rev-vdW-DF2 run on α-cristobalite SiO2(101) with 4.9 single silanols per nm², band of the bend of CH bonded to two C and Ru (mixed with the C-C stretch of CH bonded to two C and Ru; the highest in wavenumber of 5 such; 2 modes per cell) at the reacting site before the step O-Ru(C5H5)* + HCOOH → O-Ru(O2CH)* + CpH (earlier: RuCp2 binds at O-H and loses Cp as CpH), 1.6 nm² cell (remark: such values missed their lab check in r2SCAN+rVV10) finished: intensity-weighted harmonic frequency ΣI_iω_i/ΣI_i = 1378 cm-1
rev-vdW-DF2 run on hydroxyl-covered monoclinic HfO2(001) with 7.6 bridged OH groups per nm², band of the O-H stretch of weakly hydrogen-bonded OH bonded to two Hf (one mode per cell) at the reacting site before the step O-H* + O-HfCl3* → (O)2HfCl2* + HCl (earlier: HfCl4 binds at O-H and loses Cl as HCl; one surface proton had also moved), computational cell 1.1 nm² in area (remark: such values missed their lab check in r2SCAN+rVV10) finished: harm. freq. = 3604 cm-1
rev-vdW-DF2 run on dimerized Si(100)-(2×1) slab with one Si–NH2 and one Si–H bond per dimer (all Si–NH2 on the same side of the row), band of the Si-N stretch of NH2 bonded to Si (3 modes per cell) at the reacting site after the step N-H* + MoO2Cl2 → N-MoO2Cl* + HCl, computational cell 1.2 nm² in area (remark: the product may have lower forms) finished: intensity-weighted harmonic frequency ΣI_iω_i/ΣI_i = 781 cm-1
r²SCAN+rVV10 run on Ru(0001) with no preadsorbed species, band of the bend of CH bonded to two C and Ru (mixed with the C-C stretch of CH bonded to two C and Ru; the highest in wavenumber of 6 such; 2 modes per cell) at the reacting site before the step C5H5* → C5H4* + H* (earlier: Cp is adsorbed alone), computational cell 1.0 nm² in area (remark: such values missed their lab check in r2SCAN+rVV10) finished: intensity-weighted harmonic frequency ΣI_iω_i/ΣI_i = 1370 cm-1, harmonic wavenumber ν̃ of the deuterated analogue (D instead of H) = 1245 cm-1
rev-vdW-DF2 run on Mo(110) with no preadsorbed species, band of the in-plane vibration of H bonded to three Mo (mixed with the up-and-down vibration of H bonded to three Mo; the higher in wavenumber of 2 such; one mode per cell) at the reacting site after the step NMe2* → MeN=CH2* + H* (earlier: NMe2 is adsorbed alone), computational cell 1.1 nm² in area (remark: such values missed their lab check in r2SCAN+rVV10; the product may have lower forms) finished: harm. freq. = 801 cm-1
r²SCAN run on alpha-GaN, B–Mn defect pair (BGa–MnGa), charge -1, C1 symmetry, local vibrational mode: the 5th highest of 7, in a phonon gap (remark: its lab check passed, but had no case like this) finished: harm. freq. = 466 cm-1, harmonic vibrational frequency with the defect's ¹¹B replaced by ¹⁰B = 471 cm-1
r²SCAN+rVV10 run on β-Si3N4(0001) surface terminated with 6.0 NH2 and 6.0 NH per nm², band of the rock of CH3 bonded to N (the 3rd highest in wavenumber of 3 such; 4 modes per cell) at the reacting site before the step N-Hf(NH2)(NMe2)2* + NH3 → N-Hf(NH2)2(NMe2)* + HNMe2 (earlier: Hf(NMe2)4 binds at N-H and loses NMe2 as HNMe2, then NH3 replaces the grafted group's NMe2 with NH2, releasing HNMe2), computational cell 1.5 nm² in area (remark: such values missed their lab check in r2SCAN+rVV10) finished: intensity-weighted harmonic frequency ΣI_iω_i/ΣI_i = 1078 cm-1, harmonic wavenumber ν̃ of the deuterated analogue (D instead of H) = 830 cm-1
GGA-PBEsol run on amorphous InGaZnO4 surface with 6.9 OH groups per nm², band of the antisymmetric Zr-O stretch of OH bonded to In and Zr (mixed with the bend of OH bonded to In and Zr; one mode per cell) at the reacting site after the step O-ZrCl3* + H2O → O-ZrCl2(OH)* + HCl (earlier: ZrCl4 binds at O-H and loses Cl as HCl), computational cell 1.2 nm² in area (remark: such values missed their lab check in r2SCAN+rVV10; one small patch, and a learned potential made the glass; other bonds also changed, which the equation doesn't show; the product may have lower forms) finished: harm. freq. = 429 cm-1
r²SCAN run on 4H-SiC (P63mc), C on Si's site next to a vacancy of Si, 4H polytype, charge -2, Cs symmetry, local vibrational mode: the 2nd highest of 4 found about its light atoms, mostly of atoms other than the defect's C, in a phonon gap (remark: its lab check passed, but had no case like this; the ground state's spin is unsure; further local modes may be missing) finished: harm. freq. = 697 cm-1, vibrational frequency in the harmonic approximation with the defect's C labelled as ¹³C rather than ¹²C = 696 cm-1